Computed values

Task: estimate the optB88-vdW on rev-vdW-DF2 geometries result for an ordered monolayer of the phosphonic acid C12H27O3P (R-PO(OH)2 → RPO3H* + H*, R = dodecyl, H* on a surface anion) on β-Ga$_{2}$O$_{3}$, clean (010) surface (remark: not checked against measurements; the uncoated surface has a lower, rebuilt form; a small difference, which magnifies errors; at one density or more, protons moved, so the layer isn't quite the equation's product; at one density or more, includes a rearrangement of the surface).
Answer: ΔE per added molecule (1.46 → 2.91 molecules/nm², ΔE < 0 favorable) -4.8 eV and ΔE per added molecule (2.91 → 4.37 molecules/nm², ΔE < 0 favorable) -3.7 eV

Q: What does r2SCAN+rVV10//rev-vdW-DF2 give for the reaction MoO2(acac)2* → MoO2(acac)* + acac* on Mo(110) precovered with 9.1 NH per nm² (1.75 nm² cell, acac: acetylacetonate) (remark: the same calculation in rev-vdW-DF2 missed its lab check on clean surfaces' barriers; the layer rearranges into a higher form than its reference, and a lower one may exist; the layer has a lower arrangement that the search missed; the barrier may be too high, as the path starts above the reactants' lowest state; only an estimate, as no saddle converged)?
A: The activation energy from the adsorbed reactant is 2.53 eV.

Task: estimate the CCSD(T)//ωB97X-D3(BJ) result for the gas-phase dissociative ionization e⁻ + Y(NH2)(OEt)2 → Y(NH2)(OEt) + OEt⁺ (rearranged) + 2 e⁻ (remark: not checked against measurements).
Answer: reaction threshold energy from thermochemistry at 0 K 11.22 eV

Task: estimate the HISS result for the Ga_As substitutional defect near the Al$_{2}$O$_{3}$/In$_{0.5}$Ga$_{0.5}$As(001) interface (cation-terminated In$_{0.5}$Ga$_{0.5}$As face) (0.7 Å into the In0.5Ga0.5As from interface 2, the lower cation-terminated (001) face of In0.5Ga0.5As against Al2O3, at a site bonded to 2 Ga + 2 In) (remark: one site in one model; includes a wider rearrangement of the stack; the defect moves or rebonds away from this site; not converged with the cell's size; the same calculation in HSE06 missed its lab check).
Answer: defect transition level (+2/0) above E$_{V}$ of In$_{0.5}$Ga$_{0.5}$As 0.70 eV

Q: What does r2SCAN on r2SCAN+rVV10 geometries give for the reaction Si-O + NH3 → Si-NH2 + H-O of one molecule with one Si-O bond in amorphous Hf2Si2O5N2 (at one 1.59 Å bond picked for a low transition state, with the attacked Si bonded to 3 O and 1 N, and the leaving O to 1 Si and 1 Hf at an angle of 132° to the bond) (remark: the same calculation in r2SCAN+rVV10 missed its lab check on reaction energies; a learned potential made the glass; other bonds change too; the search is unsure in glasses with a metal)?
A: The ΔE$_{r}$ with respect to the isolated gas molecule and the empty glass host (exothermic if < 0) is 0.28 eV.

Task: estimate the r2SCAN result for a $\mathrm{Ca_{Ga}}$-$\mathrm{Vac_{Ga}}$ pair in GaN (net spin 2 μB at charge -2 and 1 μB at charge -3) (remark: one charge is never the lowest (negative U); the pair isn't bound at some charges; this method missed its lab check).
Answer: (-2/-3) charge transition level above the VBM 1.59 eV and (-2/-3) charge transition level below the CBM 0.77 eV

Q: What does ωB97X-D3(BJ) give for gaseous Mg(tBu)2 (name: bis(tert-butyl)magnesium)?
A: The charge on the Mg atom from Hirshfeld population analysis (HPA) is 0.64 e and the Hirshfeld charge on each tert-butyl ligand is -0.32 e.

Task: estimate the r2SCAN+rVV10 result for a slab model of the orthorhombic Pca21 Hf$_{0.5}$Zr$_{0.5}$O$_{2}$ (101) surface (free-standing, 8 cation layers) (polar axis c, Hf and Zr in alternate planes, with 1 × (O replaced by N on the positive face and H⁺ added on the negative face) per 37 Å² cell) (remark: not checked against measurements; the bare film is only metastable).
Answer: per-pair energy of placing charges on the bare film's surfaces by reaction with NH$_{3}$ and elimination of H$_{2}$O (negative means energetically favourable) 0.192 eV

Task: estimate the RPBE on r2SCAN geometries result for Ga solute in cubic NiSi$_{2}$ (Fm$\bar{3}$m) (rich limits set by the pure elements or spontaneous vacancies, ignoring other compounds) (remark: the same calculation in r2SCAN missed its lab check; this route is in doubt).
Answer: Q (V_Si mechanism, equilibrium, Ni-rich, from the most stable site) 1.39 eV and Si-rich equilibrium activation enthalpy of diffusion via V_Si, with its most stable site as the zero of energy 1.86 eV

Q: What does PBEsol + non-self-consistent spin-orbit coupling on rescaled r2SCAN geometries give for an unsupported Ø 1.17 nm nanowire with [100] axial orientation, made of cubic Al$_{2}$Au (Fm$\bar{3}$m) (36 atoms per repeat, as Al24Au12, 300 K, current along the wire) (remark: not checked against measurements; partly reconstructed from the ideal cut)?
A: The ballistic electrical conductance for a chemical potential shift of -0.2 eV is 6.69 G₀, the ballistic electrical conductance for a chemical potential shift of -0.1 eV is 7.37 G₀, the ballistic electrical conductance for a chemical potential shift of +0.1 eV is 5.99 G₀ and the ballistic electrical conductance for a chemical potential shift of +0.2 eV is 5.69 G₀.

Q: What does r2SCAN give for a Zn atom (bonded to 5 O; to 4 O without the defect; 3.75 Å from the defect) at interstitial H (charge -1; as H on metal; nearest metals Zn at 1.7 Å, Zn at 1.7 Å, Zn at 1.7 Å, Zn at 3.3 Å and Zn at 3.4 Å) in a-InZnO (In:Zn = 1:5) (remark: such values missed their lab check; a learned potential made the glass; usually not the lowest form at this charge)?
A: The ⁶⁷Zn NQCC (C_Q) is 18.9 MHz and the EFG tensor asymmetry is 0.86.

Task: estimate the transition-state theory on HSE06-D3(BJ)//r2SCAN+rVV10 result for the reaction O-H* + GaMe3 → O-GaMe2* + CH4 (first ligand exchange) on amorphous InGaZnO4 with 6.9 OH per nm² (1.16 nm² cell) (remark: r2SCAN+rVV10 missed its lab check on barriers; one patch of a glass that a learned potential made).
Answer: decadic logarithm of the rate of passage over the barrier (s⁻¹ per empty site) starting from gas at 1 Torr and 400 °C 4.4, common logarithm of the rate coefficient in s⁻¹ for reaction from the adsorbed state at T = 100 °C 3.9, common logarithm of the rate coefficient in s⁻¹ for reaction from the adsorbed state at T = 200 °C 5.7, common logarithm of the rate coefficient in s⁻¹ for reaction from the adsorbed state at T = 300 °C 6.9 and common logarithm of the rate coefficient in s⁻¹ for reaction from the adsorbed state at T = 400 °C 7.7

Task: estimate the r2SCAN+rVV10 result for polar orthorhombic (Pca21) ZrO$_{2}$ with Sn on 6.25% of the cation sites ((111) film at -2% biaxial strain, one quasi-random Zr30Sn2O64 cell).
Answer: volume per cation site 33.07 Å^3, avg. polar displacement of anions vs. ideal fluorite lattice sites 0.301 Å and mean in-plane stress (tensile positive) -8.3 GPa

Q: What does harmonic transition-state theory on r2SCAN+rVV10//rev-vdW-DF2 give for the reaction W(C6H6)2* → W(C6H6)* + C6H6* on W(110) (remark: the same calculation in rev-vdW-DF2 missed its lab check on barriers; an adsorbate's ring lies on the surface, and has nearly left its metal; the path may rise further; only an estimate, as no saddle converged)?
A: The log10 of the site-normalized backward rate constant in s⁻¹ at unit coverages, 300 °C is -37.0.

Task: estimate the HSE06//r2SCAN+rVV10 result for a rearranged form of amorphous Al2O3 with OH, after adsorbing 0.9 HCl per nm² (1.11 nm² cell) (remark: a rebuilt layer, which a real surface needn't reach; one patch of a glass that a learned potential made).
Answer: local LUMO energy in the slab's upper half (vacuum level as zero) -1.56 eV

Q: What does HSEsol give for a $\mathrm{Ca_{La}}$-$\mathrm{Ca_{La}}$ pair in rhombohedral AlLaO$_{3}$ (in its lowest form at each charge) (remark: rough, as the host's stress is far from linear; one charge would lose its carrier to a band; not checked against measurements)?
A: The pressure derivative of the (+1/0) level position above the valence-band maximum is 18 meV/GPa and the d(E$_{C}$ − E$_{T}$)/dp, +1/0 level is -29 meV/GPa.

Task: estimate the harmonic transition-state theory on optB88-vdW//rev-vdW-DF2 result for the splitting of surface-bound Co(CH$_{2}$CHCH$_{2}$)(CO)$_{3}$ into adsorbed Co(CH$_{2}$CHCH)(CO)$_{3}$ and one hydrogen adatom on the silicon-terminated (111) face of CoSi$_{2}$ precovered with 6.1 cobalt atoms per square nanometer (1.49 nm² cell) (remark: the same calculation in rev-vdW-DF2 missed its lab check on clean surfaces' barriers; a bond is so stretched that an adsorbate may be little more than its pieces; may be too fast, as any rise to the separated fragments isn't counted; further bonds break past the saddle).
Answer: log10 of the forward rate constant in s⁻¹ at 200 °C 0.4, log10 of the forward rate constant in s⁻¹ at 300 °C 2.6 and log10 of the forward rate constant in s⁻¹ at 400 °C 4.2

Task: estimate the HISS result for V_O near the HfO$_{2}$/GaN(0001) interface (3.0 Å into the amorphous HfO2 from interface 1, the Ga face, (0001), of GaN against HfO2, at a site bonded to 3 Hf) (remark: one site in one model; one charge is only metastable; the glass itself may hold the carrier; includes a wider rearrangement of the stack; the defect moves or rebonds away from this site; the same calculation in HSE06 missed its lab check).
Answer: defect transition level (+1/0) above E$_{V}$ of GaN 4.37 eV

Q: What does HSE06 on r2SCAN geometries give for an O atom (bonded to 1 In, 1 Ga and 1 Zn at 1.82 to 2.06 Å) (the 3rd highest in coupling of 3 such) in amorphous In-Ga-Zn-O (In:Ga:Zn = 1:3:6) (defect-free, quenched sample 7) (remark: such values missed their lab check; a learned potential made the glass)?
A: The ¹⁷O NMR quadrupolar coupling parameter C_Q is 5.17 MHz.

Task: estimate the result of a mean-field microkinetic model on r2SCAN+rVV10//rev-vdW-DF2 (worse than guessing on published processes) for Pt thermal ALD on the Pt(111) surface with Pt(acac)2 as the precursor and SiH$_{4}$ as the co-reactant (doses: 10 Pa for 2 s then 100 Pa for 10 s, with 5 s purges, acac: acetylacetonate) (remark: this model missed its lab check; the model has no sink for the precursor's carbon, so any that stays limits growth; saturation is unsure, as dense layers rebuild the surface; unlimited, CVD-like growth from an endless supply of gas, with solid Si favoured).
Answer: net areal density of Pt atoms added per cycle at 400 °C 0.22 atoms/nm²

Task: estimate the PBEsol result for the band of the bend of CH bonded to two C and Rh (mixed with the in-plane vibration of H bonded to three Rh; the 6th highest in wavenumber of 6 such; 5 modes per cell) at the reacting site before the step C5H5* + H* → CpH (earlier: CpH dissociates at a bond to H) on clean (111) surface of rhodium (1.0 nm² cell) (remark: not checked against measurements).
Answer: integrated IR absorption intensity per cell, polarised along the surface normal 21 km/mol

Task: estimate the r2SCAN+rVV10 result for an isolated (10$\bar{1}$0)-oriented La$_{2}$O$_{3}$ film with 4 cation layers, taken from the hexagonal P-3m1 structure (indexed on a 3.9 × 3.9 × 6.1 Å cell, 2×1 cell, with 2 H2O taken up on each face per 48 Å² cell) (remark: not checked against measurements; sensitive to the arrangement of H).
Answer: cation sublattice layer spacing L1–L2 (L1 at the face with the higher vacuum level E$_{vac}$) 3.344 Å, cation sublattice layer spacing L2–L3 (L1 at the face with the higher vacuum level E$_{vac}$) 3.431 Å and cation sublattice layer spacing L3–L4 (L1 at the face with the higher vacuum level E$_{vac}$) 3.355 Å

Q: What does r2SCAN give for C at the coincidence interface of Cu(111) with W(110) (one solute atom per 1.11 nm², matched at 10:8 surface cells, rotated by 5.3°, W strained by -0.3% and -2.3%) (remark: not checked against measurements; an idealized interface, with no sites tried inside the W; the conductor would break within itself first)?
A: The free-surface segregation energy from an interstitial site in bulk Cu (negative if bound) (solute on the W fracture surface) is -2.93 eV.

Task: estimate the ωB97M-V//ωB97X-D3(BJ) result for the gas-phase ligand exchange between Rh(hfac)(CO)$_{2}$ and Al(CH$_{3}$)$_{2}$Cl yielding RhCl(CO)$_{2}$ and Al(hfac)(CH$_{3}$)$_{2}$ (hfac: hexafluoroacetylacetonate) (remark: not checked against measurements).
Answer: heat of reaction ΔH at 298 K 0.3 kJ/mol, Gibbs free energy of the products relative to the reactants at 100 °C and 1 bar -1.7 kJ/mol, Gibbs free energy of the products relative to the reactants at 200 °C and 1 bar -2.5 kJ/mol, Gibbs free energy of the products relative to the reactants at 300 °C and 1 bar -3.3 kJ/mol and Gibbs free energy of the products relative to the reactants at 400 °C and 1 bar -4.2 kJ/mol